Simulation summary

We ran r²SCAN-D4//ωB97X-D3(BJ) on the reaction of MoBr4 with Si2Cl6 to form Mo(SiCl3)Br3 and SiBrCl3 in the gas phase (remark: not checked against measurements) and found that its reaction enthalpy ΔH_r (298 K) is 7.0 kJ mol⁻¹.
When the homogeneous gas reaction in which HfF4 and Ga(CH3)3 swap ligands to yield Hf(CH3)F3 and Ga(CH3)2F is calculated with CCSD(T)//ωB97X-D3(BJ) (remark: not checked against measurements), the reaction enthalpy ΔH_r (298 K) is 86.7 kJ mol⁻¹.
When the gas-phase reaction MoO2(acac)2 + SiH3NHSiH3 → MoO(N(SiH3)2)(acac)2(OH) (second reactant: a molecular model of an imide bridge; surface modeled: silicon nitride; acac: acetylacetonate) is calculated with ωB97M-V//ωB97X-D3(BJ) (remark: not checked against measurements), the reaction enthalpy ΔH_r (298 K) is 34.8 kJ mol⁻¹, the ΔG_rxn (100 °C, 1 bar) is 108.5 kJ mol⁻¹, the ΔG_rxn (200 °C, 1 bar) is 128.3 kJ mol⁻¹, the ΔG_rxn (300 °C, 1 bar) is 147.9 kJ mol⁻¹ and the ΔG_rxn (400 °C, 1 bar) is 167.3 kJ mol⁻¹.
We ran CCSD(T)//ωB97X-D3(BJ) on the protonolysis reaction Si(OCH3)4(g) + N2H4(g) → Si(NHNH2)(OCH3)3(g) + CH3OH(g) and found that its reaction enthalpy ΔH_r (298 K) is 51.5 kJ mol⁻¹.
We ran PBE0-D3(BJ)//ωB97X-D3(BJ) on the protonolysis of SiH2(N(CH3)2)(OH) by H2O in the gas phase, yielding SiH(N(CH3)2)(OH)2 and H2 and found that its reaction enthalpy ΔH_r (298 K) is -100.6 kJ mol⁻¹.
We ran PW6B95-D3(BJ)//ωB97X-D3(BJ) on the homogeneous gas reaction in which Ga(C2H5)F2 and Zn(C2H5)2 swap ligands to yield Ga(C2H5)2F and Zn(C2H5)F (remark: not checked against measurements) and found that its reaction enthalpy ΔH_r (298 K) is -12.6 kJ mol⁻¹.
When B(CH3)3 + CF3 → B(CH2)(CH3)2 + CHF3 (abstraction, gas phase) is calculated with PW6B95-D3(BJ)//ωB97X-D3(BJ), the reaction enthalpy ΔH_r (298 K) is -37.0 kJ mol⁻¹.
We ran r²SCAN-D4//ωB97X-D3(BJ) on the gas-phase insertion reaction of GeH2 with HfI4 giving Hf(GeH2I)I3 (remark: the same calculation in ωB97M-V missed its lab check on transition metals' reaction enthalpies; the bond is only partly broken in the product) and found that its reaction enthalpy ΔH_r (298 K) is -126.3 kJ mol⁻¹.